{"compound": "Cl substituting for Si at the metastable form of the coincidence interface of Si-terminated NiSi2(111) with N-terminated TiN(111)", "system": "most stable site, one solute atom per 0.88 nm², matched at 7:12 surface cells, rotated by 10.9°, TiN strained by -2.8% and -2.8%", "method": "r²SCAN", "remark": "an idealized interface, with no sites tried inside the TiN; the clean interface may be only metastable", "r_min(Cl–Si) measured from the solute [Å]": 2.18, "r_min(Cl–Ni) measured from the solute [Å]": 2.23, "r_min(Cl–N) measured from the solute [Å]": 2.91, "Cl solute charge from Bader analysis [e]": -0.74, "Voronoi volume of the Cl solute [Å3]": 16.6}